Calculated properties

LDA gives orthorhombic CuGa2PSeS (#20) (remark: doubtful: it includes the strain energy of another functional's geometry) a formation energy of -0.49 eV per atom. OFR2 predicts that rhombohedral LaPd4ZnAl2 (#166) has a density of states within about 0.4 eV of the Fermi level of 0.454 states/eV per atom. LDA predicts that As substituting for Ge (site 7 of 9) in Sn5Ge9 (Imm2) (1 in 18) has a density of states within about 0.4 eV of the Fermi level of 0.169 states/eV per atom. HISS gives trigonal MgMoF6 (#163) (remark: doubtful) a calculated widest gap near the Fermi level of 3.428 eV. rVV10 predicts that an As-on-Te substitution (As_Te) in CdI2-type HfTe2 (1/18 substitution) has a substitution energy of 0.60 eV. HSE06 gives monoclinic In3AlAs4 (#8) a calculated widest gap near the Fermi level of 0.770 eV and a calculated gap between filled and empty levels of 0.770 eV. LDA gives the monoclinic PbBiO2F (010) surface (#11) (7.7 Å thick layer) an ionization energy of 5.40 eV. r2SCAN predicts that a neutral Ba vacancy in Ba2PtInO6 (Fm-3m) (30-atom cell, from the pure elements) has a formation energy of 9.14 eV. PBEsol+DMFT gives a neutral vacancy on the Co sublattice (V_Co) in orthorhombic Ti3NbRu3Co (#38) (32-atom supercell) a largest lasting moment of a d shell in the paramagnet of 0.712 μB and a largest instantaneous moment of a d shell of 1.736 μB. PBEsol+SOC gives the rhombohedral NaSmTe2 (11-20) surface (#166) (4.5 Å thick layer) a work function of 4.83 eV. r2SCAN gives Ga substituting for Pt (site 3 of 4) in TiPt4Pd3Si8 (Pm) (1 in 8) a substitution energy of 2.35 eV. PBEsol gives a (010)-oriented film of Sc7Rh2Se2 (approximately 14 Å thick, indexed in the ordered unit cell, with Co on the outermost Rh sites) a magnetic moment of 0.04 μB per atom. MS2 predicts that a Ge-on-As substitution (Ge_As) (next to 4 Al) in trigonal GaAl3N2As2 (#156) (1/8 substitution) has a density of states within about 0.4 eV of the Fermi level of 0.126 states/eV per atom. r²SCANh predicts that a Bi-on-Ge substitution (Bi_Ge) in tetragonal ZnAl2GeN4 (#121) (1/5 substitution) has a calculated widest gap near the Fermi level of 1.623 eV, a calculated gap between filled and empty levels of 0.915 eV, a net spin moment of the cell of 1 μB and a largest spin moment on one atom of 0.190 μB. r2SCAN gives the rhombohedral BaMg2Zn2Ge2 (11-20) surface (#166) (8.9 Å thick layer) a work function of 3.46 eV. PBEsol gives Sb substituting for Nb (7-fold site) in Nb5Te4 (I4/m) (1 in 15) a lattice constant c of 3.914 Å, a mean distance from the doped site to its 7 nearest neighbours of 2.910 Å and a change in volume per atom of 5.571 %.